crystal & space group & case & method & remark & result \\
\hline
LuAuIn & P-62m & (10-10) surface, 13.3 Å film & HSE06 & doubtful & D(E) averaged from about 0.2 eV below to about 0.2 eV above EF 0.349 states/eV per atom \\
MoCu4 & No. 139 & - & HISS & - & D(E) averaged from about 0.2 eV below to about 0.2 eV above EF 0.292 states/eV per atom \\
NiAu3 (110) & No. 123 & 8.2 Å thin film & HSE03 & doubtful & D(E) averaged from about 0.2 eV below to about 0.2 eV above EF 0.490 states/eV per atom \\
HfZrW2C4 & C2/m & (010) surface, 6.3 Å film & r2SCAN & doubtful & D(E) averaged from about 0.2 eV below to about 0.2 eV above EF 0.476 states/eV per atom \\
Y3Te2Se (110) & No. 139 & 8.9 Å thin film & r2SCAN & - & D(E) averaged from about 0.2 eV below to about 0.2 eV above EF 0.524 states/eV per atom \\
AgCu4Al2 & - & (100) film, about 8 Å thick (on the ordered crystal's own axes), with Rh for the outermost Ag & HSE06 & - & D(E) averaged from about 0.2 eV below to about 0.2 eV above EF 0.307 states/eV per atom \\
BaSrPtZn & No. 160 & - & r2SCAN & - & D(E) averaged from about 0.2 eV below to about 0.2 eV above EF 0.597 states/eV per atom \\
NiHfAs2 & - & (100) film, about 10 Å thick (on the ordered crystal's own axes), with P for the outermost As & HSE06 & - & D(E) averaged from about 0.2 eV below to about 0.2 eV above EF 0.423 states/eV per atom \\
WIr & - & (110) film, about 8 Å thick, with Al for the outermost Ir & PBEsol & - & D(E) averaged from about 0.2 eV below to about 0.2 eV above EF 0.734 states/eV per atom \\
Ca5Ag4Zn & - & slab model of the (101) surface, ~7 Å thick ({510} of the parent cubic lattice) & PBEsol & - & D(E) averaged from about 0.2 eV below to about 0.2 eV above EF 0.626 states/eV per atom \\
Pt8Ni & No. 139 & - & HSE06 & - & D(E) averaged from about 0.2 eV below to about 0.2 eV above EF 0.793 states/eV per atom; degree of spin polarisation around EF -33.22 %; largest local magnetic moment (spin contribution) 1.268 Bohr magnetons \\
Rh2Cu5 (100) & No. 15 & 11.4 Å thin film & LDA & - & D(E) averaged from about 0.2 eV below to about 0.2 eV above EF 1.143 states/eV per atom \\
AgCu6 & Immm & (010) surface, 8.7 Å film & PBEsol & - & D(E) averaged from about 0.2 eV below to about 0.2 eV above EF 0.289 states/eV per atom \\
SrCaAg & C2/m & (001) surface, 14.5 Å film & r2SCAN & - & D(E) averaged from about 0.2 eV below to about 0.2 eV above EF 0.808 states/eV per atom \\
Sr2AgGa & P4/mmm & - & PBEsol & - & D(E) averaged from about 0.2 eV below to about 0.2 eV above EF 0.701 states/eV per atom; Hill-averaged shear modulus GH 19.40 GPa; polycrystalline Young's modulus (Hill) 48.70 GPa; elastic constant C11 54.24 GPa; elastic constant C12 21.17 GPa; elastic constant C13 25.05 GPa \\
D019 Ti3Sn & P63/mmc & - & PBEsol & - & D(E) averaged from about 0.2 eV below to about 0.2 eV above EF 1.077 states/eV per atom \\
NpSe & Fm-3m & (110) surface, 10.1 Å film & LDA & - & D(E) averaged from about 0.2 eV below to about 0.2 eV above EF 4.340 states/eV per atom; degree of spin polarisation around EF 85.76 %; largest local magnetic moment (spin contribution) 4.142 Bohr magnetons \\
SrPdSi (001) & No. 198 & 9.7 Å thin film & HSE06 & - & D(E) averaged from about 0.2 eV below to about 0.2 eV above EF 0.484 states/eV per atom \\
La2H5 (110) & No. 141 & 5.8 Å thin film & PBEsol & - & D(E) averaged from about 0.2 eV below to about 0.2 eV above EF 0.367 states/eV per atom \\
Hf2MoPtSi2 & Pmc21 & (010) surface, 15.4 Å film & SCAN+rVV10 & - & D(E) averaged from about 0.2 eV below to about 0.2 eV above EF 0.710 states/eV per atom \\
Au4Al (010) & No. 65 & 19.5 Å thin film & r2SCAN & - & D(E) averaged from about 0.2 eV below to about 0.2 eV above EF 0.292 states/eV per atom \\
Ni2B & Fm-3m & (311) surface, 8.7 Å film & WC & - & D(E) averaged from about 0.2 eV below to about 0.2 eV above EF 0.423 states/eV per atom \\
BaPdGe3 (100) & No. 107 & 9.1 Å thin film & PBEsol & doubtful & D(E) averaged from about 0.2 eV below to about 0.2 eV above EF 0.406 states/eV per atom \\
Rh2Ni & No. 164 & - & PBEsol & - & D(E) averaged from about 0.2 eV below to about 0.2 eV above EF 1.553 states/eV per atom; degree of spin polarisation around EF -21.84 %; Hill-averaged shear modulus GH 144.2 GPa; polycrystalline Young's modulus (Hill) 366.3 GPa; elastic constant C11 492.6 GPa; elastic constant C12 176.9 GPa \\